Computed values

(110)-oriented Y2Sc2InN5 surface [I4/mmm, no. 139], 7.1 Å film / LDA (remark: doubtful: it includes the strain energy of another functional's geometry) / surface energy: 1.23 J/m²
β-MoB2, O atom occupying a B lattice site (site 1 of 2), 1 in 16 / GGA-PBE / density of states within about 0.4 eV of the Fermi level: 0.322 states/eV per atom
HfPt2S6 [P-31m, no. 162] / r2SCAN+D3(BJ) / volume: 20.7 Å³ per atom
CoPAs2Cl2 [C2] / rev-vdW-DF2 (remark: doubtful: the gap is so narrow that the bands may be inverted) / hole mass (harmonic mean over directions): 0.668 m_e